[HSE06+D3(BJ)//r2SCAN+rVV10] 2-atom W cluster on CH3-terminated Si(111), with one CH3 per top-layer Si atom, lowest form found, unreacted with the surface (remark: the same calculation in r2SCAN+rVV10 missed its lab check): average binding energy per atom of the supported cluster, free-atom reference (positive = bound) = 2.08 eV